DFT results

Q: What does DFT-PBEsol give for Mg at the In position (site 1 of 8) in AsIn2P (space group No. 8) (1 out of 16) (remark: doubtful: it relaxed to a cell whose proportions differ from the given one's by over 8%)?
A: The substitutional energy is 0.12 eV.